two-atom system of uncharged F and Ti in free space, lowest potential curve found, separated-atom asymptote set to zero by scalar-relativistic PBE0 (remark: not checked against measurements) → two-body interaction energy at 1.5 Å separation -4.404 eV